First-principles data

Within GGA-PBEsol, monoclinic Y$_2$Zr$_2$N$_3$ [#12] is found to have a magnetic moment of 0.0 μB per atom.

monoclinic CrTeSe$_4$ [#10] was studied in r2SCAN+rVV10 (remark: the magnetic order is undecided), where its magnetic moment equals 0.4 μB per atom.

orthorhombic HfCo$_3$Si$_2$ [#59] was studied in r²SCAN (remark: the magnetic order is undecided), where its magnetic moment equals 0.0 μB per atom.

Within r²SCAN, monoclinic Ti$_8$Mo$_2$Rh [#12] is found to have a magnetic moment of 0.0 μB per atom.

monoclinic Ni$_3$IrSi$_4$ [#11] was studied in r²SCAN, where its magnetic moment equals 0.0 μB per atom.

Within r2SCAN+rVV10, Cu4SiP8 [I41/a] is found to have a magnetic moment of 0.0 μB per atom.

orthorhombic Mg(OH)F (magnesium hydroxyfluoride) [#62] was studied in r²SCAN, where its magnetic moment equals 0.0 μB per atom.

tetragonal Ag$_8$Cd$_{16}$Al$_7$HfO$_{32}$ [#121] was studied in r²SCAN, where its magnetic moment equals 0.0 μB per atom.